At the LDA level, NbCoSi (F4̄3m, cubic) shows an enthalpy of formation of -0.72 eV atom⁻¹. At the r2SCAN+rVV10 level, C₇H₁₁NO₄ (P2₁, monoclinic) (P = 2 GPa) shows a directional harmonic mean hole mass ⟨1/mh*⟩⁻¹ of 2.586 m_e.